{"formula": "ZrCuSiAs(100)", "sg": "P4/nmm", "case": "3.6 Å thin film", "xc": "PBEsol", "surface formation energy [J/m^2]": 1.66}
{"formula": "In5GaAl2Sb8", "sg": "Imm2", "xc": "PBEsol", "remark": "doubtful: it includes the strain energy of another functional's geometry", "ΔE_mix vs. Amm2 Ga3AlSb4 and Amm2 In3AlSb4 [meV per atom]": 2.410}
{"formula": "Ta2WMoP4", "sg": "Cm", "xc": "PBE", "N(E) within ~0.4 eV of EF [states/eV per atom]": 0.407}
{"formula": "GeSe2(110)", "sg": "I-42d", "case": "15.0 Å thin film", "xc": "LAK", "E_vac − E_VBM [eV]": 6.45}
{"formula": "MgSnBi2", "sg": "R3m", "case": "neutral Cu interstitial, 28-atom cell", "xc": "SCAN", "N(E) within ~0.4 eV of EF [states/eV per atom]": 0.230}
{"formula": "Au3CuSn4", "sg": "P-3m1", "case": "(10-10) surface, 3.7 Å film", "xc": "PBEsol", "electron work function [eV]": 4.42}
{"formula": "TaNbPdS6", "case": "two-dimensional (2D) nanosheet", "xc": "PBE", "formation enthalpy [eV/atom]": -0.87}
{"formula": "Pb2SeTe(11-20)", "sg": "R-3m", "case": "4.4 Å thin film", "xc": "PBE", "conduction band minimum below the vacuum level [eV]": 3.36}
{"formula": "Mg3ZnSi2O8", "sg": "P-3m1", "xc": "MACE-MPA-0+D3(BJ) (machine-learned potential)", "average volume per atom [Å³/atom]": 10.6}
{"formula": "ZrSnSe4", "sg": "P2/m", "case": "two-dimensional (2D) nanosheet, 1-layer slab", "xc": "PBE+D3(BJ)", "average nearest-neighbor distance [angstrom]": 2.702, "distance between the outermost atomic planes [angstrom]": 3.225, "a-axis lattice constant [angstrom]": 3.742, "unit-cell edge length b [angstrom]": 6.700}
{"formula": "MnFePtNi", "sg": "P4mm", "case": "neutral Mn vacancy defect, 32-atom host supercell, chemical potentials taken from the elemental phases", "xc": "r2SCAN", "remark": "doubtful: it includes the strain energy of another functional's geometry", "ΔEf [eV]": 1.63}
{"formula": "AuAg3", "case": "(0001) thin film, ~10 Å thick, outermost Ag replaced by Cu", "xc": "PBEsol", "remark": "doubtful", "N(E) within ~0.2 eV of EF [states/eV per atom]": 0.253}
{"formula": "Ca2OsH6", "sg": "Fm-3m", "xc": "PBE", "remark": "doubtful", "harmonic mean of the directional hole effective masses [m_0]": 6.467}
{"formula": "NiFe(110)", "sg": "P4/mmm", "case": "5.1 Å thin film", "xc": "EAM (force field)", "surface formation energy [J/m^2]": 1.68}
{"formula": "MnZnAl4Te8", "sg": "P1", "case": "neutral interstitial Li atom, 28-atom host supercell, chemical potentials taken from the elemental phases", "xc": "PET-OMat-S (machine-learned potential)", "ΔEf [eV]": -1.10}
{"formula": "MoSiC2", "sg": "P3m1", "xc": "SevenNet-0 (machine-learned potential)", "formation enthalpy [eV/atom]": 0.16}